Crystal & Space group & System & Method & Strain-induced change in total energy [meV/atom] & Uniaxial stress σ (positive in tension) [GPa] \\
\hline
In2O3 & C2/m & +3% uniaxial strain along [100], other dimensions held & PET-OMAD-S (machine-learned potential) & 6.405 & 5.350 \\